Task: estimate the HSE06 on r2SCAN geometries result for an O atom (neighbours Zn at 1.97 Å (which has 4 O), Zn at 2.02 Å (4 O), Zn at 2.04 Å (4 O), Zn at 2.12 Å (3 O); 2.35 Å from the defect) with the most spin in its sphere at an O vacancy holding two H (charge +1; as two H on metals; the missing O was bonded to 4 Zn; nearest metals Zn at 1.8 Å, Zn at 1.9 Å, Zn at 2.3 Å, Zn at 2.4 Å and Zn at 3.1 Å) in In-Zn-O in the amorphous phase (In:Zn at. ratio 1:5) (remark: a learned potential made the glass; the structure isn't a minimum in HSE06; this form is never the stable one in HSE06).
Answer: isotropic ¹⁷O hyperfine coupling -36.0 MHz, principal ¹⁷O hyperfine value (smallest in size) -1.0 MHz, principal ¹⁷O hyperfine value (middle in size) -2.0 MHz and principal ¹⁷O hyperfine value (largest in size) -105 MHz

Task: estimate the r2SCAN+rVV10//rev-vdW-DF2 result for SiF2CH3* on Ru(0001) (remark: the same calculation in rev-vdW-DF2 missed its lab check).
Answer: formation energy (against CH4(g), SiH4(g), HF(g) and H2(g)) -3.92 eV

Task: estimate the HSE06 on r2SCAN geometries result for the O atom (of those within 4 Å) whose 1s level changes most at an O vacancy (charge 0) in amorphous indium gallium zinc oxide with an atomic ratio of In:Ga:Zn = 3:2:1 (remark: such values missed their lab check; a learned potential made the glass; some sites may ionize in a larger cell; some sites aren't minima in HSE06).
Answer: size of the quadrupole coupling C_Q of ¹⁷O (mean over 8 sites) 4.31 MHz, size of the quadrupole coupling C_Q of ¹⁷O (lowest of 8 sites) 2.47 MHz, size of the quadrupole coupling C_Q of ¹⁷O (highest of 8 sites) 6.05 MHz and scatter (1σ) of the size of the quadrupole coupling C_Q of ¹⁷O (over 8 sites) 1.54 MHz

Task: estimate the r2SCAN on HSE06 geometries result for a Cu substitutional (CuC) in cubic diamond (carbon) (charge -1, spin 1, about C2v symmetry, nucleus: C with 4 C at 1.50 to 1.56 Å, 2.61 Å from the atom with the most spin, mean of 4 alike) (remark: in a test radical the isotropic part was over 25% off the all-electron value).
Answer: isotropic ¹³C hyperfine coupling a -7.58 MHz and axial ¹³C hyperfine coupling b (A∥ = a + 2b) 0.72 MHz

Q: What does RPBE//rev-vdW-DF2 give for the decomposition of surface-bound HCOOH to surface-bound CHOH and O on Mo(110) already carrying 10.7 O adatoms per nm² (surface cell area 1.12 nm²) (remark: the layer rearranges into a lower form than its reference; the layer has a lower arrangement that the search missed; the barrier may be far too high, as the path may not begin at the reactant's lowest pose; counts from the reactant's rearranged layer; the top may be too high, as its layer is in a higher form than the reactant's)?
A: The activation barrier from the adsorbed reactant is 1.41 eV.

Q: What does r2SCAN+rVV10 give for the removal of one surface atom as Al(g) on initially bare Al(110), after adsorbing 4.4 S per nm² (0.90 nm² cell) (remark: not checked against measurements; a rebuilt layer, which a real surface needn't reach; an upper bound)?
A: The removal energy (at the easiest site found, with any ligands taken from the surface) is 3.43 eV.

Q: What does optB88-vdW//rev-vdW-DF2 give for the reaction Co(iPr-amd)2* → Co(CH3CH(CH2)NC(CH3)NCH(CH3)CH3)(iPr-amd)* + H* on Al/Co-terminated CoAl(110) (iPr-amd: N,N'-diisopropylacetamidinate) (remark: the same calculation in rev-vdW-DF2 missed its lab check; the program warned about an electronic state)?
A: The activation barrier from the adsorbed reactant is 0.77 eV.

Task: estimate the CCSD(T)//ωB97X-D3(BJ) result for the gas-phase ion-pair dissociation e⁻ + IrOCl3 → IrCl3⁺ + O⁻ + e⁻ (remark: not checked against measurements; some of this molecule's thresholds have a large triples correction; a ground state's spin is unsure).
Answer: thermochemical threshold energy at 0 K 12.00 eV

Task: estimate the ωB97M-V//r2SCAN+rVV10 result for the reaction AlCl3(g) + H* → AlCl2* + HCl(g) (exchange with a surface group; the molecule's Cl atom bonds to the surface group's H atom, and the rest of the molecule stays on the surface) at a surface Ga atom on H-passivated GaN(0001) (θ(H) = 3/4, in-plane cell area 1.05 nm²) (remark: not checked against measurements).
Answer: activation barrier (from an intermediate) 1.56 eV, transition-state energy (relative to the separated reactants) -0.45 eV, reverse barrier (from an intermediate) 1.11 eV and overall barrier (largest rise from any state to a later one, desorption included) 2.03 eV

Task: estimate the r2SCAN+rVV10 result for layered hexagonal Al0.75Sc0.25N alloyed with In (12.5% of the cation sublattice), flat layers imposed (relaxed lattice parameters and positions (zero stress), one Al30Sc12In6N48 SQS, no configurational averaging).
Answer: effective coordination number of N 4.4 and mean bond length of N 2.022 Å

Q: What does ωB97M-V without VV10//ωB97X-D3(BJ) give for gaseous NbOBr (name: bromooxoniobium) (remark: not checked against measurements)?
A: The mean static electronic polarizability is 11.6 Å³.

Task: estimate the ωB97M-V//r2SCAN+rVV10 result for WCl5 adsorbed on amorphous Al2O3 with 7.2 OH/nm² (1.11 nm² supercell) (remark: not checked against measurements; includes a surface proton's move; one patch of a glass that a learned potential made; the adsorbed molecule has a nearly broken bond; the slab has a lower form).
Answer: molecular adsorption energy (negative if bound) -2.35 eV

Task: estimate the transition-state theory on CCSD(T)//PBE0-D3(BJ) result for the gas-phase reaction GeMe4 + H2S → GeMe3(SH) + CH4 (remark: not checked against measurements; the barrier from the reactants' complex may be much higher).
Answer: log10 of the rate per molecule in s⁻¹ under 100 Pa of the co-reactant (200 °C) -20.6, log10 of the rate per molecule in s⁻¹ under 100 Pa of the co-reactant (300 °C) -16.4 and log10 of the rate per molecule in s⁻¹ under 100 Pa of the co-reactant (400 °C) -13.4

Task: estimate the ωB97X-D3(BJ) result for the gas-phase ligand exchange Ru(C2H5)Cp(CO)2 + SiH2Cl2 → RuCpCl(CO)2 + SiH2ClCH2CH3.
Answer: Ru-C distance (reacting bond in the first reactant) 2.13 Å, Ru-C Mayer bond order (reacting bond in the first reactant) 0.91, Hirshfeld charge on the Ru in the first reactant 0.33 e, Si-Cl distance (reacting bond in the second reactant) 2.04 Å, Si-Cl Mayer bond order (reacting bond in the second reactant) 1.18 and Hirshfeld charge on the Si in the second reactant 0.35 e

Task: estimate the r2SCAN+rVV10 result for polar orthorhombic Hf0.5Zr0.5O2 (space group 29) with cation-site Gd at 6.25% and compensating O vacancies on 1.56% of the O sublattice ((001) film, -1% biaxial strain, Hf15Zr15Gd2O63 SQS cell, single domain, axis 1 = long axis, axis 3 ∥ P (fluorite reference)) (remark: not checked against measurements).
Answer: piezoelectric constant e33 -1.27 C/m², piezoelectric constant e31 -0.98 C/m², piezoelectric constant e32 -1.66 C/m², piezoelectric constant e15 -0.09 C/m² and piezoelectric constant e24 0.72 C/m²

Q: What does PBEsol give for Fe substituting for Al (FeAl) in NiAl (nickel monoaluminide) [Pm-3m]?
A: The local magnetic moment of the Fe defect atom along the cell's is 2.64 μB.

Q: What does HSE06 ΔSCF on r2SCAN+rVV10 geometries give for an O atom (bonded to 2 Si of the surface) of adsorbed atomic O on bare β-Si3N4(0001) (coverage 0.67 per nm²) (remark: its lab check passed, but had no case like this; the surface is metastable, as it has a lower form; a bond of the surface opens)?
A: The core-level O 1s binding energy (from the vacuum level of the adsorbate-free surface, calibrated to one measured line) is 537.21 eV.

Q: What does harmonic transition-state theory on rev-vdW-DF2 give for the loss of iodine from Al(CH3CH(CH2)CH3)2I* to form Al(CH3CH(CH2)CH3)2* and I* on aluminum-terminated Al3Ti(110) (remark: this method missed its lab check on barriers; no saddle, as the path falls straight to the products; further bonds break past the saddle)?
A: The log10 of the forward rate constant in s⁻¹ (200 °C) is 13.0, the log10 of the forward rate constant in s⁻¹ (300 °C) is 13.1, the log10 of the forward rate constant in s⁻¹ (400 °C) is 13.1, the log10 of the backward rate constant in s⁻¹ (300 °C, per site at unit coverages) is 10.9 and the log10 of the reaction probability per collision from the gas (300 °C) is 0.0.

Q: What does rev-vdW-DF2 give for SiH2F2* → SiHF2* + H* on the Si-terminated TaSi2(10-12) surface (remark: this method missed its lab check)?
A: The activation barrier from the adsorbed reactant is 0.09 eV and the energy of the transition state relative to the gas-phase reactant is -0.72 eV.

Task: estimate the r2SCAN+rVV10 result for single Mo atom on suspended single-layer InSe with one V_Se in the top face (remark: not checked against measurements; a trap on the path costs more to leave; from below, a trap on the path costs more to leave; the highest hop lies on one face, not in the crossing; leaving the opening costs more).
Answer: barrier to pass through the sheet from where it lands (from above) 1.17 eV and barrier to pass through the sheet from where it lands (from below) 0.14 eV

Q: What does ωB97M(2)//PBE0-D3(BJ) give for the gas-phase reaction SnEt4 + H2S → SnEt3(SH) + C2H6 (remark: not checked against measurements)?
A: The reaction enthalpy at 298 K is -95.8 kJ/mol.

Q: What does r2SCAN (VASP) give for substitutional B on the In site at the (111) intrinsic stacking fault in InAs (indium arsenide) [F-43m] (charge state 0) (remark: not checked against measurements; no larger than its uncertainty)?
A: The change in the fault energy per 1% of sites (of the In sites, estimated for a dilute random solution) is 0.0 mJ/m².

Q: What does HSE06 give for a missing N atom (VN) in c-boron nitride (most favourable atomic arrangement for each defect charge) (remark: a charge isn't stable at this strain; not checked against measurements)?
A: The transition level above the valence band top at +2% biaxial strain in the (001) plane in the most favourable orientation (+1/0) is 4.350 eV.

Task: estimate the scalar-relativistic ωB97M-V result for an isolated pair of neutral Mn and Tc atoms (lowest electronic state found, relative to the separate atoms) (remark: not checked against measurements).
Answer: interaction energy (1.2 Å apart) 32.88 eV, interaction energy (1.3 Å apart) 18.13 eV, interaction energy (1.4 Å apart) 9.715 eV, interaction energy (1.5 Å apart) 5.196 eV, interaction energy (1.6 Å apart) 2.996 eV and interaction energy (1.8 Å apart) 1.506 eV

Q: What does r2SCAN+rVV10 give for monoclinic P21/c ZrO2 with 3.12% cation-site Sr doping and 1.56% of O sites vacant for charge compensation (+3% biaxial strain relative to the polar phase's (111) plane, lowest-energy orientation for this phase, one Zr31SrO63 SQS cell) (remark: not checked against measurements)?
A: The energy relative to the polar Pca21 film is -36.7 meV per formula unit.

Task: estimate the r2SCAN result for tetragonal (P42/nmc) Hf0.5Zr0.5O2 with Al on 6.25% of the cation sites, Y on 6.25% of the cation sites and compensating vacancies on 3.12% of the O sites (stress-free, one quasi-random Hf14Zr14Al2Y2O62 cell) (remark: the same calculation in r2SCAN+rVV10 missed its lab check; the tetragonal cell is distorted, and is tetragonal only on average).
Answer: energy relative to the polar Pca21 phase -52.5 meV per formula unit

Q: What does HSE06 give for V_O with added N near the a-Al2O3/a-SiO2 interface (within non-crystalline Al2O3, 0.6 Å from interface no. 1) (remark: one site in one model; an unsure charge correction; not checked against measurements)?
A: The binding energy (positive if bound) relative to a free N atom (charge +1 before and after) is 4.48 eV.

Task: estimate the transition-state theory on r2SCAN+rVV10 result for the reaction O-H* + Ru(acac)2(CO)2 → O-Ru(acac)(CO)2* + Hacac (Ru(acac)2(CO)2 = bis(acetylacetonato)dicarbonylruthenium) on model native oxide of W: a-WO3, 4.1 OH nm⁻² (1.46 nm² slab cell, gas phase at 10 Pa) (remark: this method missed its lab check on sticking probabilities; a higher saddle may lie on the way; one patch of a glass that a learned potential made; the saddle covers only part of the step).
Answer: log10 of the net rate per site in s⁻¹, ignoring competing reactions (150 °C) 0.2, log10 of the net rate per site in s⁻¹, ignoring competing reactions (250 °C) -0.5, log10 of the net rate per site in s⁻¹, ignoring competing reactions (350 °C) -0.9 and log10 of the net rate per site in s⁻¹, ignoring competing reactions (450 °C) -1.1

Task: estimate the HSE06 (relaxed in HSE06) + transition-state theory with r2SCAN prefactors result for H_i in a-In-Ga-Zn-O (In:Ga:Zn = 1:1:4) (averaged across sites) (remark: a learned potential made the glass; not checked against measurements).
Answer: log10 of the lowest-barrier hop's rate per second (charge +1, the proton moves to another O, at 100 °C) 5.8, log10 of the lowest-barrier hop's rate per second (charge +1, the proton moves to another O, at 250 °C) 7.9 and log10 of the lowest-barrier hop's rate per second (charge +1, the proton moves to another O, at 400 °C) 9.1

Q: What does r2SCAN on rescaled PBEsol geometries give for an unsupported nanowire of diameter 0.86 nm with its axis along [10-10], made of Co (cobalt) [P63/mmc] (24-atom repeat unit, axial transport at 300 K) (remark: not checked against measurements; a lower magnetic state may have been missed)?
A: The ballistic conductance (Fermi level shifted by -0.2 eV) is 6.40 G₀, the ballistic conductance (Fermi level shifted by -0.1 eV) is 6.01 G₀, the ballistic conductance (Fermi level shifted by +0.1 eV) is 6.22 G₀ and the ballistic conductance (Fermi level shifted by +0.2 eV) is 5.21 G₀.

Task: estimate the r2SCAN result for an O atom (bonded to 1 In and 2 Ga; 3.68 Å from the defect) at interstitial H (charge -1; as H on metal; nearest metals Ga at 1.6 Å, Ga at 1.8 Å, Ga at 2.6 Å, Zn at 2.7 Å and Zn at 3.4 Å) in amorphous InGaZnO4 with a low mass density of 5.24 g cm⁻³ (remark: not checked against measurements; a learned potential made the glass; usually not the lowest form at this charge; without the cell's charged background, about 0.2 eV higher per unit of positive charge; with the core hole its sign may differ).
Answer: initial-state O 1s binding-energy shift (relative to its element's mean in the defect-free film) -0.13 eV and initial-state O 1s binding-energy shift (relative to the same atom without the defect) -0.21 eV

Task: estimate the B2GP-PLYP-D3(BJ)//ωB97X-D3(BJ) result for the gas-phase dissociative electron attachment e⁻ + Pt(CO)2(NCMe) → Pt(CO)2⁻ + MeCN (NCMe: acetonitrile) (remark: not checked against measurements).
Answer: thermochemical threshold energy at 0 K -0.42 eV